First-principles data

According to PBEsol on HSE06 geometries, Cu on C's site in C (Fd-3m) (charge 0, spin 3/2, about Td symmetry, nucleus: C with 4 C at 1.54 to 1.55 Å, 2.96 Å from the atom with the most spin, mean of 12 alike) has an isotropic ¹³C hyperfine coupling constant of 1.84 MHz, a ¹³C anisotropic hyperfine parameter b (A∥ = a + 2b) of -0.36 MHz and a Voronoi atomic spin population ρ of 0.011 electrons. At the r2SCAN on HSE06 geometries level, Al on Si's site in 4H-SiC (P63mc) (4H polytype, charge 0, spin 1/2, on the hexagonal site of Si, about C1 symmetry, nucleus: C with 4 Si at 1.88 to 1.90 Å, 3.01 Å from the atom with the most spin) (remark: the cell is far too small for this state; sensitive to the k-mesh; rough, as it's sensitive to the k-mesh; in a test radical the isotropic part was over 25% off the all-electron value) shows an isotropic ¹³C hyperfine coupling constant of 6.70 MHz and a ¹³C anisotropic hyperfine parameter b (A∥ = a + 2b) of 4.98 MHz. At the r2SCAN on HSE06 geometries level, a C interstitial in gallium monoarsenide (charge 0, spin 1, about Cs symmetry, nucleus: C with 1 As at 1.84 Å and 2 Ga at 1.97 Å, part of the defect and with the most spin) (remark: in a test radical the isotropic part was over 25% off the all-electron value) shows an isotropic ¹³C hyperfine coupling constant of 81.8 MHz and a ¹³C anisotropic hyperfine parameter b (A∥ = a + 2b) of 30.0 MHz. At the PBEsol on HSE06 geometries level, C on N's site next to interstitial O in beta-Si3N4 (P63/m) (charge +2, spin 1/2, on the N site with 3 Si at a mean 1.73 Å, about C1 symmetry, nucleus: C with 1 O at 1.38 Å, 1 N at 1.46 Å and 1 Si at 1.85 Å, part of the defect and with the most spin) shows an isotropic ¹³C hyperfine coupling constant of 81.9 MHz, a ¹³C anisotropic hyperfine parameter b (A∥ = a + 2b) of 68.6 MHz and a Voronoi atomic spin population ρ of 0.622 electrons. According to PBEsol on HSE06 geometries, the N-C pair (N(i)–C(Si)) in elemental silicon (charge 0, spin 1/2, about C1 symmetry, nucleus: C with 4 Si at 1.91 to 2.01 Å, part of the defect, 1.91 Å from the atom with the most spin) has an isotropic ¹³C hyperfine coupling constant of 24.8 MHz, a ¹³C anisotropic hyperfine parameter b (A∥ = a + 2b) of 2.05 MHz and a Voronoi atomic spin population ρ of 0.030 electrons. According to r2SCAN on HSE06 geometries, the C-C pair (C(O)–C(O)) in α-quartz silicon(IV) oxide (P3221) (charge -1, spin 1/2, about C1 symmetry, nucleus: C with 1 C at 1.48 Å and 2 Si at 1.80 to 1.81 Å, part of the defect and with the most spin) (remark: in a test radical the isotropic part was over 25% off the all-electron value) has an isotropic ¹³C hyperfine coupling constant of 44.8 MHz and a ¹³C anisotropic hyperfine parameter b (A∥ = a + 2b) of 35.4 MHz. According to PBEsol on HSE06 geometries, C on Si's site next to a vacancy of Si in zinc-blende SiGe (F-43m) (an ordered alloy, charge +1, spin 1/2, about Cs symmetry, nucleus: C with 4 Ge at 2.07 to 2.09 Å, part of the defect, 2.07 Å from the atom with the most spin) (remark: sensitive to the k-mesh) has an isotropic ¹³C hyperfine coupling constant of 24.5 MHz, a ¹³C anisotropic hyperfine parameter b (A∥ = a + 2b) of 4.34 MHz and a Voronoi atomic spin population ρ of 0.050 electrons.